Q: What does optB88-vdW give for Pt_Si in CsCl-type RuSi (1 of 16 replaced)?
A: The density of electronic states g(E) within roughly 0.4 eV on either side of the Fermi level is 0.268 states/eV per atom.

Task: estimate the mTASK result for MoNb₂TaS₈ (No. 8).
Answer: density of electronic states g(E) within roughly 0.4 eV on either side of the Fermi level 0.475 states/eV per atom

Task: estimate the OFR2 result for Sr2IrPdO6 (P-1).
Answer: density of electronic states g(E) within roughly 0.4 eV on either side of the Fermi level 0.346 states/eV per atom, spin polarization ratio near the Fermi energy -22.58 % and maximum spin magnetic moment on a single atom 1.297 μ_B

Q: What does LDA give for Cu_Pd× (site 1 of 3) in CuPd₃O₆ (No. 146) (simulation box of 40 atoms)?
A: The density of electronic states g(E) within roughly 0.4 eV on either side of the Fermi level is 0.545 states/eV per atom.

Q: What does r2SCAN-L give for Cl_S (site 2 of 3) in SnTaS₃Se (No. 156) (1 of 12 replaced)?
A: The density of electronic states g(E) within roughly 0.4 eV on either side of the Fermi level is 0.435 states/eV per atom.

Q: What does rMS-RPBEl give for Sb substituting for Pd (site 2 of 2) in D024 TiPd3 (P63/mmc) (1 in 36)?
A: The density of electronic states g(E) within roughly 0.4 eV on either side of the Fermi level is 0.650 states/eV per atom.

Task: estimate the PBEsol result for PdAg₃Pt₈Ge₄ (No. 8).
Answer: density of electronic states g(E) within roughly 0.4 eV on either side of the Fermi level 0.375 states/eV per atom and alloy formation enthalpy from the C2/m parent compounds Pt₂PdGe and Pt₂AgGe 3.298 meV per atom

Task: estimate the r2SCAN-L result for Ca_Sn in Sn₂Ru (No. 140) (1 of 16 replaced).
Answer: density of electronic states g(E) within roughly 0.4 eV on either side of the Fermi level 0.648 states/eV per atom